Computed values

a-InGaZnO (In:Ga:Zn = 1:2:1), nearest metal to an H on metal at an O vacancy holding two H (charge 0)
functional: HSE06 on r2SCAN geometries
remark: such values missed their lab check; a learned potential made the glass; some sites include a lasting rearrangement of the glass
average magnitude of C_Q(⁶⁷Zn) over 4 such Zn sites: 23.1 MHz
min abs(C_Q) of ⁶⁷Zn over 4 sites where the atom is Zn: 11.0 MHz
max abs(C_Q) of ⁶⁷Zn over 4 sites where the atom is Zn: 50.0 MHz
1σ spread in the magnitude of C_Q(⁶⁷Zn) across 4 Zn sites: 18.2 MHz
⁷¹Ga QCC magnitude (C_Q), avg. of 9 sites where the metal is Ga: 19.0 MHz
lower end of the range of unsigned ⁷¹Ga quadrupole couplings C_Q at 9 such gallium sites: 9.1 MHz

surface reaction Co(CH3N(CH2)CH2CH2N(CH3)CH3)_ads → Co_ads + CH3N(CH2)CH2CH2N(CH3)CH3_ads on Co/Si-terminated CoSi2(110)
functional: harmonic transition-state theory on RPBE//rev-vdW-DF2
remark: an earlier saddle may be higher
log10 of the forward rate coefficient in s⁻¹ at 200 °C: 9.4
log10 of the forward rate coefficient in s⁻¹ at 300 °C: 10.0
log10 of the forward rate coefficient in s⁻¹ at 400 °C: 10.4
300 °C reverse rate constant per site at unit coverages, log10(k/s⁻¹): 4.7

HfO2 (space group Pca21), W on Hf's site, charge -1, spin 3/2, about C1 symmetry, nucleus: O with 3 Hf at 2.10 to 2.23 Å and 1 W at 2.23 Å, 2.23 Å from the atom with the most spin
functional: hybrid DFT (HSE06)
remark: the electron may be partly the host's own
site-projected net spin of p character (PAW sphere): 0.017 electrons

Ni2Si (space group Pnma, No. 62), vacancy-mediated Cr diffusion, on Ni's site, paired with a vacancy of Ni, axes b < a < c
functional: RPBE on r2SCAN geometries
remark: the same calculation in r2SCAN missed its lab check
Q at fixed vacancy concentration: 1.27 eV

a-InGaZnO (In:Ga:Zn = 5:1:3), In atom (bonded to 6 O; 3.61 Å from the defect) at an O vacancy holding one H (charge -1; as H on metal; the missing O was bonded to 1 In, 1 Ga and 1 Zn; nearest metals Zn at 1.5 Å, In at 2.1 Å, Ga at 2.5 Å, Zn at 3.3 Å and Zn at 3.4 Å)
functional: HSE06 on r2SCAN geometries
remark: such values missed their lab check, which had only other elements; a learned potential made the glass; it may ionize in a larger cell; metals trap two of the electrons, and in HSE06 such forms are almost never as stable as charge +1; the sign means little, as η is near 1
C_Q(¹¹⁵In): 127 MHz

interstitial H at the Σ5 (310)[001] symmetric tilt grain boundary in bcc Mo, one H atom per 0.31 nm² of boundary, pulled along its normal at 0 K with the lateral lattice held, 52-site bicrystal 5.2 Å across at its narrowest with boundaries 13 Å apart, strain counted from the clean bicrystal's length, tension positive
functional: DFT (PBEsol)
remark: not fully relaxed
normal stress at 18% strain: 18.6 GPa

clean (0001) surface of β-Si3N4, O atom (in C5MoO5; bonded to C; one of 3 alike) of reacted Mo(CO)6 (split into C5MoO5 (on N and Si) and CO (on N and Si)), coverage 0.67 per nm²
functional: r2SCAN+rVV10
remark: the surface is metastable, as it has a lower form; other products may be lower
d(O–C): 1.14 Å
height above the topmost non-hydrogen atom of the adsorbate-free surface: 3.8 Å

CTa (space group Fm-3m, No. 225), Rh_i diffusion
functional: DFT (r2SCAN)
Bader atomic charge of rhodium in the transition-state configuration: -0.35 e
local magnetic moment on Rh in the transition state: 0 μ_B
relaxation volume at the saddle point: 24.4 Å3
shortest Rh–C separation in the transition-state geometry: 1.94 Å
shortest Rh–Ta separation in the transition-state geometry: 2.13 Å